Computed values

| compound | symmetry | case | theory | remark | result |
|---|---|---|---|---|---|
| zinc selenide (ZnSe) | F-43m, No. 216 | laterally shifted antiphase boundary on (110), after a lateral shift from the ideal structure | HSE06 on r2SCAN geometries | not checked against measurements | planar fault energy 427 mJ/m² |
| boron nitride (BN) | F-43m, No. 216 | CTB on (111), rotation twin | HSE06 on r2SCAN geometries | not checked against measurements | planar fault energy 95.0 mJ/m² |
| gallium phosphide (GaP) | F-43m, No. 216 | CTB on (111), rotational twin, 2% biaxial compressive strain in-plane | PBEsol on r2SCAN geometries | not checked against measurements | planar fault energy 7.6 mJ/m² |
| gallium nitride (GaN) | P6_3mc, No. 186 | I2-type BSF on (0001), ε∥ = −2% (biaxial, in-plane, tension positive) | HSE06 on r2SCAN geometries | not checked against measurements | planar fault energy 61.1 mJ/m² |
| ZnS | F-43m | intrinsic stacking fault on (111) | PBEsol on r2SCAN geometries | the same calculation in r2SCAN missed its lab check | planar fault energy 12.8 mJ/m² |
| silicon carbide (SiC) | P6_3mc, No. 186 | (0001) I1 intrinsic stacking fault | PBEsol on r2SCAN geometries | not checked against measurements | planar fault energy -24.6 mJ/m² |
| TaC | Fm-3m | coherent twin boundary through the anions on (111) | PBEsol on r2SCAN geometries | not checked against measurements | planar fault energy 557 mJ/m² |
| (111) intrinsic stacking fault in a zinc-blende ZnSe0.5S0.5 random alloy | - | segregation not included | r2SCAN | this method missed its lab check | fault energy per unit area 15.1 mJ/m² |